DFT results

formula  symmetry  method  result
CsZnFe2Cl8  C2/m  r2SCAN+U+rVV10  magnetization 0.32 T; spin polarization P at the Fermi energy -100 %
Cr2NiRh6  C2/m, no. 12  r²SCAN  magnetization 0.20 T; spin polarization P at the Fermi energy 35 %
HfNiRh2  P4/mmm  r²SCAN  magnetization 0.20 T; spin polarization P at the Fermi energy -1 %
PbYbF6  C2/m  r²SCAN  magnetization 0.074 T
NaCaTiCl6  C2/c  r2SCAN+U+rVV10  magnetization 0.052 T
LuTiGe  P4/nmm, no. 129  r²SCAN  magnetization 0.10 T; spin polarization P at the Fermi energy -33 %
Ce3CoAlS7  P63, no. 173  r²SCAN  magnetization 0.23 T; spin polarization P at the Fermi energy 87 %
FeNiIrGa  F-43m  r²SCAN  magnetization 0.92 T; spin polarization P at the Fermi energy -58 %
Ta4MnCo  I422, no. 97  r²SCAN  magnetization 0.24 T; spin polarization P at the Fermi energy -22 %
LaNi4Zn  F-43m, no. 216  r²SCAN  magnetization 0.10 T; spin polarization P at the Fermi energy -48 %
Ni8IrS8  Fm-3m  r²SCAN  magnetization 0.17 T; spin polarization P at the Fermi energy 51 %
ZrNi2Rh  P4/mmm, no. 123  r²SCAN  magnetization 0.13 T; spin polarization P at the Fermi energy -68 %
CoMnS4  P21/c, no. 14  r²SCAN  magnetization 0.25 T; spin polarization P at the Fermi energy 67 %
U5Re3C8  P4/mbm, no. 127  r²SCAN  magnetization 0.092 T; spin polarization P at the Fermi energy 19 %
FeNi6Ga  P4/mmm  r²SCAN  magnetization 0.85 T; spin polarization P at the Fermi energy -46 %
GdBiI6  C2  r2SCAN+rVV10  magnetization 0.24 T
KTl2NpCl8  P2/m, no. 10  r2SCAN+rVV10  magnetization 0.060 T; spin polarization P at the Fermi energy 29 %
La6Ni3Zn  P21/m, no. 11  r²SCAN  magnetization 0.025 T; spin polarization P at the Fermi energy 5 %
NpO2(SO4)  P21/c, no. 14  r2SCAN+U  magnetization 0.094 T
C12H24Ba2Cl2N4NiO18  P-1  r2SCAN+U+rVV10  magnetization 0.035 T
PuFe2AsN  Cmcm, no. 63  r²SCAN  magnetization 0.18 T; spin polarization P at the Fermi energy -51 %
La3AlTiS7  P63, no. 173  r²SCAN  magnetization 0.084 T
NaLiPuO3  P21/m, no. 11  r²SCAN  magnetization 0.59 T
La5Ga2Al  I4/mcm, no. 140  r²SCAN  magnetization 0.065 T; spin polarization P at the Fermi energy -4 %
YbCo3  R-3m  r²SCAN  magnetization 0.98 T; spin polarization P at the Fermi energy -71 %
KPu(PO4)2  C2/m, no. 12  r2SCAN+U  magnetization 0.18 T
Na3InCr2Se6  C2/m, no. 12  r²SCAN  magnetization 0.27 T
SrAg2NiF6  P21/c, no. 14  r2SCAN+U  magnetization 0.16 T
Ca2MnIr2  C2/c, no. 15  r²SCAN  magnetization 0.032 T; spin polarization P at the Fermi energy -34 %
Gd3Ni13B2  P6/mmm  r²SCAN  magnetization 0.98 T; spin polarization P at the Fermi energy 34 %
Na2SrNpF8  I-4m2, no. 119  r²SCAN  magnetization 0.20 T
Bi2Cu(SeO3)4  P21/c, no. 14  r²SCAN  magnetization 0.039 T